First-principles data

Q: What does r2SCAN+rVV10 give for CsNb8Si2Te8 (P4/m)?
A: The net magnetic moment μ is 0.00 μ_B/atom.

Q: What does r2SCAN give for CaPoO3 (#62)?
A: The net magnetic moment μ is 0.00 μ_B/atom.

Q: What does r2SCAN+rVV10 give for Th4Al3 (I-43d)?
A: The net magnetic moment μ is 0.00 μ_B/atom.

Task: estimate the r2SCAN+rVV10 result for K4Ba8SbAs3O4 (#25).
Answer: net magnetic moment μ 0.00 μ_B/atom

Q: What does r2SCANh give for NaBiNiWO6 (#4)?
A: The net magnetic moment μ is 0.00 μ_B/atom.

Q: What does r2SCAN give for Mn23B6 (#225) (remark: the magnetic order is undecided)?
A: The net magnetic moment μ is 0.23 μ_B/atom.

Q: What does r2SCAN give for Ba2MgTeO6 (R-3m)?
A: The net magnetic moment μ is 0.00 μ_B/atom.

Task: estimate the HSE06 result for Ga8Ti7WO28 (#1) (remark: the magnetic order is undecided).
Answer: net magnetic moment μ 0.05 μ_B/atom

Q: What does r2SCAN+rVV10 give for TlAsO2 (#14)?
A: The net magnetic moment μ is 0.00 μ_B/atom.

Task: estimate the r2SCAN+U result for ZnMo2O4 (#15).
Answer: net magnetic moment μ 0.00 μ_B/atom

Q: What does r2SCAN+rVV10 give for Na2LiSb (#194)?
A: The net magnetic moment μ is 0.00 μ_B/atom.

Task: estimate the r2SCAN+rVV10 result for Rb2InIrTe2S2 (#166).
Answer: net magnetic moment μ 0.00 μ_B/atom

Task: estimate the HSEsol result for Ti16Ge8O47Se (#1).
Answer: net magnetic moment μ 0.00 μ_B/atom

Task: estimate the r2SCAN result for W3Mo4C5 (#187).
Answer: net magnetic moment μ 0.00 μ_B/atom

Task: estimate the PBEsol result for Nb11RuSi24 (C222).
Answer: net magnetic moment μ 0.00 μ_B/atom

Task: estimate the r2SCAN result for Zr6Cu3Bi2Sb7 (P-4m2).
Answer: net magnetic moment μ 0.00 μ_B/atom

Q: What does r2SCAN+rVV10 give for CdSnAs2 (#115)?
A: The net magnetic moment μ is 0.00 μ_B/atom.

Q: What does r2SCAN give for CaMg7Ni2O10 (C2/m)?
A: The net magnetic moment μ is 0.00 μ_B/atom.

Q: What does r2SCAN give for SrCaAlTaO6 (#82)?
A: The net magnetic moment μ is 0.00 μ_B/atom.

Task: estimate the r2SCAN result for Be2Te3O8 (#15).
Answer: net magnetic moment μ 0.00 μ_B/atom

Task: estimate the r2SCAN result for Li2Tl (P6/mmm).
Answer: net magnetic moment μ 0.00 μ_B/atom

Task: estimate the r2SCAN result for Ti3Zn2N2 (#164) (remark: the magnetic order is undecided).
Answer: net magnetic moment μ 0.00 μ_B/atom

Task: estimate the r2SCAN+rVV10 result for CaMo3S4 (#2).
Answer: net magnetic moment μ 0.00 μ_B/atom

Q: What does r2SCAN give for MgHfAs2 (P3m1)?
A: The net magnetic moment μ is 0.00 μ_B/atom.